Computed values

Crystal, Symmetry, Functional, Remark, Mixing enthalpy with respect to Pmc21 In₂NAs and Pmc21 Ga₂NAs [meV per atom]
In3GaN2As2, Pm, DFT (PBE), doubtful: it includes the strain energy of another functional's geometry, 41.37